Calculated properties

NaBaCdSb (F-43m, cubic) by DFT-LDA → volume 30.0 Å³ per atom
LuScNb2Si2 (Pmma, orthorhombic) by r2SCAN meta-GGA → ρ 6.665 g/cc, average nearest-neighbor distance 2.775 angstrom
CdN4H8Cl2 (C2/m) by HSE06 hybrid DFT → lowest photon energy hν with α ≥ 10 μm⁻¹ 6.635 eV, reflectivity at 589 nm 6.116 %, refractive index at 589 nm 1.657, extinction coefficient k at 589 nm 0.000, refractive index at 193 nm 2.007, extinction coefficient k at 193 nm 0.120
CaO6I2 (C2/c, monoclinic) by r2SCAN meta-GGA → computed Eg 3.82 eV
C22H10Cl4N2 (P-1, triclinic), 6 GPa by DFT-LDA → conduction-band effective mass 1.06 m_0
Sn4S6SeTe (R3m) by PET-OMat-S (machine-learned potential) → VRH shear modulus G 23.07 GPa, Young's modulus (Voigt–Reuss–Hill average) 56.86 GPa, elastic modulus C11 67.36 GPa, elastic modulus C12 17.29 GPa, elastic modulus C13 17.47 GPa, elastic modulus C33 80.29 GPa
BiCrCl6 (C2, monoclinic), same cell size and shape as BiCrBr6 by MGGAC → largest atomic spin magnetic moment 2.940 μ_B
Sr2MnNbO6 (Fm-3m), started as I4/mmm by DFT (PBEsol) (remark: doubtful) → reflectivity at 589 nm 15.11 %, refractive index at 589 nm 2.232, extinction coefficient k at 589 nm 0.267, refractive index at 193 nm 1.544, extinction coefficient k at 193 nm 1.150
Au8Zn3 (C2/m) by r2SCAN meta-GGA → K0 137 GPa
SnC6Si (Amm2), +2% uniaxial strain along [010] by rev-vdW-DF2 → computed Eg 0.00 eV
TiFePd2 (I4/mmm, tetragonal) by HSEsol → elastic modulus C13 140.4 GPa, elastic modulus C33 298.1 GPa, elastic modulus C44 103.6 GPa, largest atomic spin magnetic moment 3.354 μ_B, Poisson's ratio (Voigt–Reuss–Hill average) 0.311, vL (polycrystal) 5.573 km s⁻¹
YCuF6 (R-3) by HSE06 hybrid DFT (remark: doubtful: it relaxed to a cell whose proportions differ from the given one's by over 8%) → harmonic average of the effective mass of holes over crystal directions 1.962 m_0, largest atomic spin magnetic moment 1.274 μ_B
NaK3ZrSe2S2 (Cmm2) by r2SCAN meta-GGA → ρ 1.592 g/cc, average nearest-neighbor distance 2.698 angstrom, a-axis length 9.636 angstrom, b lattice parameter 12.39 angstrom, c 7.924 angstrom, mean bond length between the K site and its 4 nearest neighbours 3.236 angstrom
Cs4Ca2Cl4IBr3 (Amm2), -1% uniaxial strain along [010] by RS-DDH (remark: doubtful: differences from other cells or methods may come from unequal k-meshes, smearings or other settings) → computed Eg 6.88 eV
Ba3MgTa2O9 (P-3m1, trigonal) by HSE06 hybrid DFT → computed Eg 4.93 eV
TiNi4Al5 (P4/mmm) by MEAM (force field) (remark: doubtful: it relaxed to a cell whose proportions differ from the given one's by over 8%) → K0 154 GPa